According to r²SCAN+SOC, the Zr-Pd compound ZrPd (space group No. 129) has a volume per atom of 18.7 A^3/atom.
At the DD-RSH-CAM level, ISSc (space group No. 166) (on the lattice of YSI) shows a computed band gap Eg of 3.49 eV.